DFT results

## Hf4C3N [P4/mmm], (110) surface, 4.6 Å film
r2SCAN results
remark: doubtful
work function Φ: 2.68 eV

## La6 Ru2 Zn1 (0 1 0) surface [C2/m], film thickness 5.2 Å
HSE06 results
work function Φ: 2.56 eV

## Pt3 Sn4 (0 0 1) surface [C2/m], film thickness 10.8 Å
HSE12s results
work function Φ: 4.60 eV

## Cu1 Mo1 Ni1 (11-20) surface [P-6m2], film thickness 4.1 Å
PBEsol results
work function Φ: 5.08 eV

## Cu1 In2 Ni2 (10-10) surface [P-3m1], film thickness 3.6 Å
LDA results
work function Φ: 4.37 eV

## Ga2 Mn2 Se5, Si substituting for Ga (SiGa) in a sheet, 12.5% Si doping
PBEsol results
remark: not the ground state; doubtful
work function Φ: 3.77 eV

## Cu3 O6 Sr2 Y1, slab cut parallel to the (101) plane, slab thickness of about 11 Å, indexed in the ordered cell, Cu atoms nearest the surface replaced with Zn
r2SCAN results
remark: doubtful
work function Φ: 3.27 eV

## Ti2V2W3 [R-3m], (10-11) surface, 7.5 Å film
HSE06 results
work function Φ: 3.67 eV

## Ga2 Pt2 Zn1 (1 0 0) surface [P4/mbm], film thickness 10.4 Å
HSE06 results
work function Φ: 4.84 eV

## Cu1 Hf1 Pd1 Pt1 (1 0 0) surface [I-4m2], film thickness 4.0 Å
r2SCAN results
work function Φ: 4.52 eV

## L12 Pt3Sn (3 1 1) surface, film thickness 6.0 Å
r2SCAN results
work function Φ: 4.96 eV

## Ir1 Si1 Te1 (0 0 1) surface [P21/c], film thickness 5.8 Å
HLE17 results
remark: doubtful
work function Φ: 5.70 eV

## Ag4 Al2 La1 (1 0 0) surface [I4/mmm], film thickness 3.5 Å
r2SCAN results
remark: doubtful
work function Φ: 4.25 eV

## SrZnIn2Sn [I4mm], (100) surface, 9.5 Å film
PBEsol results
work function Φ: 3.92 eV

## Ir8 Nb1 (1 0 0) surface [I4/mmm], film thickness 8.2 Å
TM results
work function Φ: 4.82 eV

## Au8 Pd2 Y1 (1 0 0) surface [C2/m], film thickness 14.4 Å
PBEsol results
work function Φ: 4.85 eV